DFT results

FeNiBP [Pm, #6], at a pressure of 6 GPa | DFT-PBEsol | volume 9.2 Å³/atom
Pb3Nb2SnO9 (lead niobium tin oxide) [Cm, #8], lattice parameters set to Pb3Ti2SnO9 values | DFT (r2SCAN) | average nearest-neighbor distance 2.112 Å | mean first-shell distance at the Nb site 2.004 Å
intermetallic LaPdInGa [Cmmm, #65], lattice parameters set to LaNiInGa values | rSCAN | computed electronic band gap 0.00 eV
MnTe (manganese telluride) [Cmcm, #63], +4.5% biaxial (001) strain at constant perpendicular cell length | DFT-PBEsol | average DOS within approximately ±0.4 eV of the Fermi level 0.521 states/eV per atom | highest spin moment of any atom 3.875 Bohr magnetons | strain-induced change in total energy 27.60 meV atom⁻¹ | ⟨σ_∥⟩ (tension positive) 4.603 GPa; vs experimental value: unstrained MnTe (NiAs type, P63/mmc): ordered moment = 5 μB (for Mn)
La2Fe3C6 [Cmmm] | DFT-PBE | volume 10.8 Å³/atom
cubic perovskite BaZrO3, +1% uniaxial strain parallel to [111] | DFT-PBE | average electronic part of the relative permittivity 4.880; vs experimental value: unstrained BaZrO3 (Pm-3m): electronic permittivity = 4
intermetallic Mo3Fe3Ga2 [R-3m, #166] | MACE-MPA-0 (machine-learned potential) | frequency of the lowest Γ-point optical mode (negative values denote imaginary frequencies) 86.83 cm⁻¹
HfTa2Nb4N7 [C2/m] | DFT (r2SCAN) | average DOS within approximately ±0.4 eV of the Fermi level 0.310 states/eV per atom